DFT results

- amorphous mixed oxide of indium, gallium and zinc in the atomic proportions 4:2:3, O atom (bonded to 2 In, 1 Ga and 1 Zn; to 1 In, 1 Ga and 1 Zn without the defect; 2.44 Å from the defect) at interstitial H (charge -1; as H on metal; nearest metals In at 1.9 Å, Ga at 2.0 Å, Ga at 2.1 Å, Ga at 2.8 Å and Zn at 3.4 Å): DFT-r2SCAN (remark: such values missed their lab check; a learned potential made the glass; usually not the lowest form at this charge) ¹⁷O C_Q 2.33 MHz, EFG asymmetry parameter η 0.66